Calculations on trigonal Tl3Fe2Cl9 (P-3m1) with r²SCAN+U+rVV10 yield a mean spins with what they induce (Fe) of 5 μB.
With r²SCAN+rVV10, we obtain for monoclinic SrLaBi2S6 (P2_1/c) a bulk modulus of 53 GPa.
With r2SCAN, we obtain for monoclinic HfZrTi2N4 (P2/m) a mean Bader charge (Hf) of 2.11 e, a mean Bader charge (Zr) of 1.99 e, a mean Bader charge (Ti) of 1.79 e and a mean Bader charge (N) of -1.92 e.
Calculations on HfTa2Si2 (P4/mbm) with r2SCAN yield a nearest neighbours (Si–Si) of 2.42 Å, a nearest neighbours (Ta–Si) of 2.63 Å and a nearest neighbours (Hf–Si) of 2.70 Å.
Calculations on GdFe2Si2 (I4/mmm) with r2SCAN yield a mean interband ε2 from 800 to 2500 nm of 25.
With r2SCAN, we obtain for orthorhombic TlGdMnSe3 (Cmcm) a mean spins with what they induce (Gd) of 6.99 μB and a mean spins with what they induce (Mn) of 4.85 μB.
Calculations on hexagonal WMo3S8 (P-6m2) with HSE06 yield a calculated least direct gap of 1.92 eV, a calculated band gap with spin-orbit coupling of 1.37 eV and a calculated least direct gap with spin-orbit coupling of 1.65 eV.
With r²SCAN + spin-orbit coupling, we obtain for rhombohedral tellurium (R-3m) a valence spin splitting of 0.00 meV, a valence spin splitting coefficient α of 0.00 eV Å, a conduction spin splitting of 0.00 meV and a conduction spin splitting coefficient α of 0.00 eV Å.